formula & space group & case & functional & remark & result \\
\hline
hydroxylated monoclinic HfO$_{2}$ (001) with a bridging OH density of 7.6 nm⁻² & - & reaction O-AlMe2* + H2O → O-AlMe(OH)* + CH4 (co-reactant's ligand exchange; following O-H* + AlMe3 → O-AlMe2* + CH4; the grafted Al is bonded to two O and one OH of the surface), 1.06 nm² cell & RPBE//r2SCAN+rVV10 & r2SCAN+rVV10 missed its lab check on barriers; the barrier may be largely the molecule's release from another site & E$_{act}$ from the largest minimum-to-saddle rise 1.11 eV; transition-state energy relative to the separated reactants 0.74 eV; back-reaction barrier, largest climb from a minimum to a saddle point 2.07 eV \\
YAG (Y$_{3}$Al$_{5}$O$_{12}$) & Ia$\bar{3}$d, No. 230 & gold at the yttrium position (Au$_{Y}$) & G0W0@r2SCAN + r2SCAN relaxation energies & spin-orbit coupling matters here, and is left out; less sure for a partly filled d or f shell; the host's gap may be too narrow; not converged with the cell's size; not checked against measurements & ε(0/-1) − E$_{v}$ 2.83 eV; ε(-1/-2) − E$_{v}$ 4.13 eV \\